DFT results

compound, space group, theory, E_f [eV per atom]
Hf3NiC, No. 63, DFT (r2SCAN), -0.68